Relaxed structures from a DFT study of B on Si's site at the Si core of the 90° Shockley partial in SiC (F-43m)

They can include metastable forms and reference structures, such as a clean host or a free molecule. Learned potentials proposed many of the starting structures, and made any amorphous part.

The defect in the dipole's cell (BC288Si287, charge +1), relaxed in r2SCAN:
576
Lattice="15.0888 -15.1411 0.0158 16.9147 15.1411 -0.0209 0 0 12.3218" pbc="T T T"
C 8.443 -7.879 0.013
C 19.138 -7.87 0.006
Si 15.608 -7.255 0.006
Si 20.906 -7.251 0.01
Si 10.242 -7.243 0.006
C 15.644 -5.363 0.007
C 20.927 -5.38 0.012
Si 22.701 -4.786 0.025
Si 12.091 -4.719 0.006
Si 17.432 -4.735 0.006
C 22.753 -2.901 0.025
C 27.85 -2.916 0.003
C 12.198 -2.825 0.008
C 17.534 -2.844 0.001
Si 14.034 -2.199 0.006
C 14.297 -0.315 0.005
C 16.275 2.212 0.001
C 27.27 2.158 -0.001
C 11.074 2.35 0.012
Si 18.079 2.845 -0.005
Si 12.826 2.904 0.01
C 18.153 4.736 0
C 23.548 4.684 0.025
C 12.868 4.766 0.013
Si 25.351 5.332 0
Si 9.341 5.39 0.001
Si 14.631 5.382 0.006
Si 19.951 5.359 0.002
C 9.341 7.241 0.004
C 14.639 7.258 0.007
C 19.97 7.259 -0.002
Si 11.105 7.854 0.024
Si 16.404 7.892 -0.002
Si 21.761 7.895 0.001
C 11.084 9.715 0.048
C 16.371 9.78 -0.009
C 21.742 9.802 -0.012
Si 12.83 10.357 0.004
Si 18.137 10.415 -0.015
Si 23.543 2.757 0.061
Si 24.524 -2.323 0.169
Si 10.928 0.507 0.165
C 25.057 -0.499 0.603
Si 8.818 0.527 1.214
C 26.592 -0.493 1.309
C 13.059 -12.935 1.536
Si 14.821 -12.297 1.537
C 14.741 -10.406 1.542
C 20.035 -10.369 1.532
Si 11.131 -9.804 1.549
Si 16.508 -9.772 1.542
C 11.13 -7.886 1.549
C 16.492 -7.885 1.545
C 21.778 -7.884 1.545
Si 12.93 -7.256 1.548
Si 18.262 -7.251 1.547
C 18.292 -5.368 1.547
C 7.555 -5.29 1.541
Si 9.37 -4.656 1.514
Si 14.773 -4.732 1.549
C 20.147 -2.868 1.542
C 3.844 -2.806 1.54
C 9.419 -2.718 1.467
Si 11.342 -2.157 1.534
Si 16.697 -2.205 1.542
Si 5.632 -2.135 1.543
C 22.167 -0.382 1.488
C 16.935 -0.317 1.527
C 5.4 -0.246 1.548
Si 3.523 0.348 1.526
Si 18.761 0.312 1.499
Si 30.187 0.313 1.494
C 3.272 2.229 1.518
C 13.648 2.22 1.548
C 18.957 2.2 1.529
C 8.452 2.332 1.502
Si 26.27 2.727 1.546
Si 20.794 2.806 1.532
Si 4.99 2.903 1.508
Si 15.427 2.853 1.544
Si 10.2 2.957 1.538
C 15.495 4.738 1.545
C 20.845 4.712 1.54
C 26.243 4.668 1.534
C 10.222 4.801 1.55
Si 6.698 5.401 1.518
Si 11.991 5.387 1.55
Si 17.277 5.372 1.54
C 17.293 7.262 1.539
C 22.669 7.256 1.544
Si 13.751 7.877 1.548
Si 19.075 7.895 1.536
C 13.719 9.752 1.547
C 19.049 9.793 1.529
Si 15.469 10.399 1.532
Si 20.831 10.437 1.526
C 15.381 12.284 1.515
Si 17.122 12.933 1.509
C 16.916 14.824 1.488
Si 23.547 -7.291 1.556
Si 7.546 -7.228 1.554
C 12.967 -5.354 1.551
C 23.544 -5.445 1.562
Si 20.067 -4.753 1.55
Si 25.293 -4.836 1.626
C 14.879 -2.837 1.551
Si 21.924 -2.273 1.554
Si 26.967 -2.328 1.551
C 11.773 -0.307 1.595
Si 13.511 0.329 1.559
Si 22.654 5.331 1.563
C 11.991 7.247 1.56
C 25.265 -2.994 1.714
C 24.382 2.108 1.653
Si 23.919 0.233 1.866
C 9.099 -0.272 2.939
Si 8.6 -2.103 3.041
C 2.652 -0.305 3.048
C 29.283 -0.336 2.993
Si 0.837 0.324 3.046
Si 21.339 0.269 3.019
Si 27.404 0.265 2.953
Si 7.576 2.96 3.036
Si 14.469 12.917 3.046
C 15.722 -12.927 3.076
Si 17.471 -12.287 3.078
C 12.051 -10.421 3.084
C 17.399 -10.403 3.082
Si 13.835 -9.783 3.082
Si 19.151 -9.761 3.081
C 8.442 -7.881 3.092
C 13.823 -7.886 3.086
C 19.134 -7.889 3.086
Si 15.608 -7.257 3.086
Si 20.897 -7.275 3.088
Si 10.235 -7.229 3.086
C 15.645 -5.365 3.088
C 20.905 -5.418 3.09
C 10.256 -5.296 3.08
Si 22.671 -4.846 3.095
Si 12.082 -4.711 3.09
Si 17.432 -4.736 3.087
Si 6.656 -4.638 3.086
C 22.676 -3.02 3.09
C 27.852 -2.902 3.097
C 12.168 -2.811 3.102
C 17.532 -2.847 3.085
C 6.656 -2.669 3.079
Si 2.88 -2.197 3.069
Si 14.026 -2.198 3.094
Si 19.325 -2.224 3.081
C 14.304 -0.312 3.11
C 19.541 -0.335 3.06
Si 16.112 0.325 3.087
Si 10.871 0.352 3.071
C 11.015 2.238 3.07
C 16.28 2.212 3.083
C 21.655 2.157 3.096
C 27.245 2.164 3.057
C 5.834 2.345 3.063
Si 18.086 2.843 3.075
Si 29.035 2.819 3.051
Si 12.789 2.861 3.077
C 12.846 4.736 3.088
C 18.157 4.736 3.079
C 23.545 4.683 3.125
C 7.58 4.808 3.058
Si 25.352 5.329 3.082
Si 9.341 5.407 3.082
Si 14.619 5.367 3.083
Si 19.957 5.36 3.08
C 14.63 7.246 3.085
C 9.34 7.255 3.089
C 19.978 7.266 3.076
Si 11.109 7.851 3.105
Si 16.399 7.885 3.078
Si 21.773 7.906 3.08
C 11.093 9.701 3.13
C 16.365 9.772 3.072
C 21.767 9.831 3.068
Si 12.83 10.36 3.092
Si 18.13 10.409 3.066
C 18.036 12.299 3.052
Si 6.055 0.5 3.185
Si 23.532 2.758 3.182
Si 24.357 -2.348 3.266
C 23.843 -0.514 3.73
Si 8.148 0.532 4.333
C 22.303 -0.503 4.404
C 26.736 -0.381 4.54
C 13.039 -12.939 4.611
Si 14.809 -12.3 4.614
C 14.735 -10.409 4.622
C 20.033 -10.366 4.632
Si 11.149 -9.78 4.627
Si 16.504 -9.774 4.621
C 11.138 -7.868 4.626
C 16.489 -7.888 4.625
C 21.78 -7.882 4.632
Si 18.26 -7.256 4.625
Si 23.548 -7.283 4.645
Si 7.544 -7.232 4.633
Si 12.935 -7.25 4.627
C 12.969 -5.351 4.629
C 18.288 -5.377 4.627
C 23.546 -5.43 4.649
C 7.551 -5.298 4.628
Si 20.062 -4.769 4.628
Si 9.361 -4.661 4.634
Si 14.774 -4.733 4.629
C 20.135 -2.895 4.624
C 3.816 -2.83 4.61
C 14.879 -2.84 4.633
C 9.4 -2.724 4.648
Si 21.907 -2.33 4.613
Si 26.962 -2.272 4.627
Si 5.587 -2.154 4.607
Si 16.696 -2.207 4.627
C 5.195 -0.288 4.63
C 16.926 -0.319 4.63
Si 3.426 0.335 4.615
Si 13.468 0.345 4.635
Si 18.738 0.315 4.608
Si 30.151 0.309 4.551
C 3.261 2.227 4.608
C 13.622 2.221 4.628
C 18.942 2.204 4.62
C 8.432 2.342 4.578
Si 20.773 2.819 4.621
Si 26.34 2.807 4.631
Si 4.981 2.909 4.611
Si 10.175 2.914 4.59
Si 15.42 2.851 4.621
C 15.487 4.734 4.624
C 20.837 4.72 4.625
C 26.279 4.713 4.617
C 10.214 4.768 4.618
Si 22.647 5.341 4.646
Si 6.699 5.402 4.609
Si 11.979 5.374 4.626
Si 17.273 5.366 4.619
C 11.986 7.235 4.641
C 17.288 7.255 4.618
C 22.664 7.26 4.626
Si 13.747 7.867 4.627
Si 19.07 7.886 4.616
C 13.717 9.74 4.626
C 19.04 9.78 4.607
Si 15.463 10.395 4.611
Si 20.818 10.421 4.605
C 15.371 12.284 4.593
Si 17.11 12.93 4.586
C 16.882 14.822 4.551
Si 25.302 -4.826 4.685
C 25.28 -2.975 4.738
Si 11.292 -2.181 4.651
C 11.59 -0.289 4.66
C 24.557 2.142 4.737
Si 24.99 0.259 4.949
Si 21.512 0.259 6.049
Si 2.865 -2.201 6.15
C 2.576 -0.315 6.131
C 19.628 -0.34 6.106
C 29.365 -0.34 6.113
C 7.973 -0.236 6.141
Si 0.791 0.319 6.129
Si 27.57 0.263 6.074
Si 6.029 0.368 6.135
C 21.687 2.157 6.137
C 5.876 2.254 6.141
Si 29.045 2.829 6.146
Si 7.587 2.935 6.14
C 21.735 9.793 6.15
Si 18.125 10.403 6.146
C 18.026 12.291 6.132
Si 14.473 12.906 6.135
C 15.707 -12.928 6.154
Si 17.454 -12.283 6.155
C 12.054 -10.414 6.166
C 17.395 -10.397 6.161
Si 13.837 -9.78 6.165
Si 19.147 -9.743 6.162
C 8.442 -7.88 6.175
C 13.823 -7.883 6.167
C 19.138 -7.871 6.167
Si 15.608 -7.256 6.167
Si 20.908 -7.259 6.172
Si 10.238 -7.237 6.169
C 15.645 -5.365 6.169
C 20.929 -5.385 6.173
C 10.264 -5.314 6.167
Si 22.702 -4.788 6.187
Si 6.606 -4.689 6.164
Si 12.085 -4.719 6.171
Si 17.433 -4.737 6.168
C 22.754 -2.903 6.186
C 27.847 -2.918 6.164
C 6.54 -2.786 6.154
C 12.177 -2.819 6.177
C 17.536 -2.846 6.166
Si 14.021 -2.207 6.173
Si 19.337 -2.223 6.156
Si 8.342 -2.118 6.154
C 14.254 -0.314 6.18
Si 16.08 0.323 6.163
Si 11.019 0.497 6.186
C 16.263 2.209 6.164
C 27.269 2.158 6.16
C 11.003 2.297 6.163
Si 18.074 2.842 6.157
Si 23.544 2.756 6.223
Si 12.804 2.889 6.167
C 12.844 4.748 6.17
C 18.147 4.732 6.162
C 23.548 4.683 6.186
C 7.579 4.786 6.15
Si 25.351 5.331 6.161
Si 9.342 5.384 6.161
Si 14.619 5.37 6.165
Si 19.948 5.354 6.164
C 9.341 7.236 6.166
C 14.628 7.246 6.167
C 19.966 7.253 6.159
Si 11.104 7.851 6.184
Si 16.396 7.883 6.159
Si 21.757 7.888 6.162
C 11.082 9.712 6.209
C 16.36 9.769 6.152
Si 12.829 10.354 6.165
Si 24.525 -2.324 6.33
C 25.058 -0.5 6.764
C 26.594 -0.494 7.471
C 22.17 -0.383 7.649
C 5.179 -0.292 7.628
C 13.054 -12.936 7.698
Si 14.815 -12.297 7.699
C 14.739 -10.407 7.704
C 20.029 -10.366 7.693
Si 11.131 -9.805 7.709
Si 16.506 -9.772 7.703
C 11.13 -7.885 7.708
C 16.492 -7.885 7.706
C 21.779 -7.892 7.713
Si 12.929 -7.256 7.709
Si 18.262 -7.252 7.708
Si 23.547 -7.297 7.719
Si 7.543 -7.232 7.716
C 12.965 -5.352 7.713
C 18.293 -5.37 7.708
C 23.544 -5.45 7.724
C 7.548 -5.296 7.703
Si 20.068 -4.755 7.711
Si 9.357 -4.654 7.696
Si 14.772 -4.734 7.71
C 20.149 -2.871 7.703
C 3.81 -2.831 7.699
C 14.873 -2.839 7.713
C 9.39 -2.706 7.676
Si 21.925 -2.274 7.715
Si 26.968 -2.33 7.712
Si 5.58 -2.155 7.692
Si 11.282 -2.175 7.699
Si 16.693 -2.209 7.704
C 11.551 -0.285 7.732
C 16.921 -0.321 7.691
Si 3.412 0.334 7.655
Si 13.439 0.346 7.719
Si 18.755 0.31 7.661
Si 30.175 0.311 7.661
C 3.255 2.226 7.673
C 13.613 2.22 7.708
C 18.952 2.198 7.69
C 8.429 2.348 7.701
Si 26.27 2.727 7.708
Si 20.792 2.804 7.693
Si 4.975 2.911 7.669
Si 10.172 2.918 7.728
Si 15.412 2.85 7.704
C 15.482 4.732 7.705
C 20.843 4.709 7.701
C 26.244 4.667 7.696
C 10.213 4.77 7.709
Si 22.653 5.328 7.725
Si 6.698 5.392 7.694
Si 11.977 5.374 7.716
Si 17.269 5.366 7.702
C 11.985 7.235 7.721
C 17.285 7.254 7.7
C 22.666 7.253 7.705
Si 13.745 7.869 7.71
Si 19.068 7.887 7.697
C 13.713 9.745 7.708
C 19.037 9.78 7.689
Si 15.463 10.393 7.693
Si 20.815 10.421 7.687
C 15.372 12.278 7.677
Si 17.11 12.928 7.672
C 16.892 14.821 7.661
Si 25.293 -4.839 7.788
C 24.383 2.107 7.814
C 25.265 -2.996 7.875
Si 8.134 0.543 7.933
Si 23.92 0.232 8.027
Si 27.404 0.264 9.118
Si 6.02 0.506 9.072
C 15.718 -12.927 9.237
Si 17.465 -12.286 9.237
C 12.051 -10.422 9.245
C 17.396 -10.403 9.242
Si 13.835 -9.784 9.244
Si 19.148 -9.759 9.245
C 13.824 -7.887 9.246
C 19.132 -7.888 9.247
Si 15.608 -7.258 9.246
Si 10.236 -7.234 9.247
C 15.645 -5.367 9.248
C 10.257 -5.305 9.242
Si 17.432 -4.738 9.247
Si 6.651 -4.638 9.242
C 17.533 -2.849 9.243
C 6.644 -2.667 9.229
Si 2.871 -2.198 9.232
Si 19.325 -2.226 9.24
C 2.631 -0.307 9.219
C 19.541 -0.337 9.217
C 29.283 -0.337 9.163
Si 0.827 0.323 9.217
Si 16.08 0.325 9.238
Si 21.338 0.268 9.178
C 16.268 2.21 9.239
C 27.245 2.163 9.22
C 5.825 2.35 9.214
Si 18.079 2.84 9.234
Si 29.034 2.818 9.214
Si 7.577 2.944 9.245
C 18.153 4.733 9.238
Si 25.351 5.327 9.243
Si 9.339 5.392 9.25
Si 14.614 5.364 9.248
Si 19.954 5.357 9.241
C 14.627 7.243 9.247
C 19.976 7.263 9.237
Si 16.396 7.882 9.24
Si 21.771 7.904 9.241
C 16.361 9.769 9.234
C 21.763 9.829 9.227
Si 18.126 10.406 9.227
C 18.03 12.295 9.214
Si 14.468 12.916 9.21
C 8.441 -7.883 9.253
Si 20.895 -7.275 9.251
C 20.904 -5.418 9.251
Si 22.671 -4.847 9.256
Si 12.077 -4.706 9.251
C 22.677 -3.021 9.251
C 27.851 -2.905 9.26
C 12.152 -2.797 9.256
Si 14.009 -2.201 9.251
Si 8.578 -2.077 9.275
C 14.236 -0.312 9.259
Si 10.786 0.375 9.318
C 11.006 2.24 9.252
C 21.654 2.156 9.256
Si 23.532 2.757 9.343
Si 12.777 2.86 9.258
C 12.839 4.733 9.253
C 23.544 4.682 9.286
C 7.58 4.794 9.251
C 9.339 7.244 9.25
Si 11.106 7.845 9.267
C 11.092 9.696 9.292
Si 12.828 10.357 9.254
Si 24.358 -2.349 9.428
C 9.002 -0.207 9.411
C 23.843 -0.514 9.891
C 22.302 -0.503 10.564
C 26.735 -0.381 10.703
C 5.333 -0.245 10.692
Si 3.498 0.348 10.735
Si 30.159 0.31 10.722
C 16.9 14.824 10.73
C 13.043 -12.938 10.775
Si 14.813 -12.301 10.778
C 14.736 -10.41 10.784
C 20.032 -10.364 10.791
Si 11.15 -9.782 10.787
Si 16.505 -9.775 10.784
C 11.14 -7.873 10.785
C 16.489 -7.888 10.787
C 21.778 -7.877 10.795
Si 18.259 -7.256 10.787
Si 23.547 -7.284 10.806
Si 7.543 -7.231 10.793
Si 12.935 -7.25 10.785
C 12.97 -5.35 10.784
C 18.287 -5.376 10.788
C 23.546 -5.43 10.809
C 7.551 -5.296 10.786
Si 20.061 -4.767 10.788
Si 25.302 -4.826 10.846
Si 9.368 -4.672 10.797
Si 14.774 -4.731 10.786
C 20.135 -2.893 10.784
C 3.833 -2.812 10.767
C 9.417 -2.754 10.812
C 14.878 -2.839 10.784
Si 21.907 -2.33 10.773
Si 26.962 -2.272 10.789
Si 11.296 -2.155 10.825
Si 16.693 -2.207 10.781
Si 5.611 -2.132 10.75
C 16.918 -0.319 10.774
Si 13.423 0.34 10.821
Si 18.733 0.315 10.76
B 8.451 0.566 10.75
C 3.266 2.231 10.76
C 8.432 2.178 10.769
C 13.632 2.22 10.791
C 18.941 2.204 10.776
Si 15.419 2.849 10.784
Si 20.772 2.82 10.78
Si 26.34 2.807 10.793
Si 4.983 2.909 10.769
Si 10.18 2.89 10.788
C 15.491 4.735 10.785
C 20.837 4.72 10.785
C 26.279 4.712 10.778
C 10.203 4.753 10.786
Si 22.646 5.341 10.806
Si 6.695 5.408 10.779
Si 11.978 5.366 10.797
Si 17.275 5.368 10.78
C 11.983 7.23 10.804
C 17.291 7.258 10.779
C 22.664 7.261 10.786
Si 13.747 7.866 10.79
Si 19.074 7.891 10.777
C 13.718 9.74 10.788
C 19.046 9.788 10.767
Si 15.465 10.397 10.773
Si 20.827 10.433 10.765
C 15.376 12.286 10.756
Si 17.117 12.932 10.751
C 25.28 -2.975 10.9
C 11.582 -0.265 10.871
C 24.557 2.142 10.899
Si 24.989 0.259 11.111
C 7.928 -0.219 12.071
Si 21.51 0.26 12.207
Si 27.571 0.263 12.236
C 15.721 -12.927 12.316
Si 17.469 -12.287 12.317
C 12.055 -10.414 12.328
C 17.399 -10.4 12.324
Si 13.838 -9.779 12.327
Si 19.149 -9.744 12.325
C 13.824 -7.883 12.327
C 10.275 -5.33 12.322
Si 6.613 -4.679 12.324
C 6.551 -2.777 12.309
Si 2.899 -2.191 12.312
Si 19.335 -2.221 12.315
Si 8.347 -2.108 12.258
C 2.69 -0.301 12.297
C 19.625 -0.338 12.261
C 29.367 -0.339 12.276
Si 0.847 0.325 12.293
Si 16.092 0.324 12.314
Si 6.132 0.39 12.255
C 21.686 2.158 12.297
C 5.879 2.266 12.294
Si 29.047 2.83 12.308
Si 7.595 2.922 12.289
C 7.583 4.781 12.302
C 18.049 12.307 12.293
Si 14.476 12.909 12.297
